Calculated properties

When orthorhombic YScInN₃ (No. 44) (-0.5% biaxial strain in the (001) plane) is calculated with PET-OMat-S (machine-learned potential), the volume is 13.0 Å³ per atom.
We ran HSEsol on cubic VRuRhZn (No. 216) and found that its volume is 12.8 Å³ per atom.
When MgCd2ZnSe4 (Pm) (at 1 GPa) is calculated with GGA-PBEsol, the volume is 25.7 Å³ per atom.
When perovskite lanthanum yttriate (at 3 GPa) is calculated with GGA-PBEsol, the volume is 14.7 Å³ per atom.